Calculated properties

With r2SCAN+rVV10, we obtain for the band of the O-H stretch of weakly hydrogen-bonded OH bonded to Si and Sn (one mode per cell) at the reacting site after the step Sn-O-H* + HfCl4 → Sn-O-HfCl3* + HCl (earlier: SnCl4 binds at O-H and loses Cl as HCl, then H2O replaces the grafted group's Cl with OH, releasing HCl (three times)) on (101)-oriented alpha-cristobalite SiO<sub>2</sub> with 4.9 Q3 Si-OH surface sites per nm² (1.6 nm² surface cell) (remark: the product may have lower forms) a mean length of the bonds involved in the stretch of 0.981 Å, a Cartesian force constant of the bonded pair projected onto the bond axis of 42.1 eV/Å² and a H···O hydrogen-bond length of 2.21 Å.